Simulation summary

Crystal  Symmetry  Theory  Result
Ge2SeTe  P63mc, no. 186  r2SCAN+D4  energy of formation -0.14 eV per atom
FeMnS2  Pccm, no. 49  r2SCAN  largest atomic moment 3.94 μB; magnetisation 0.00 T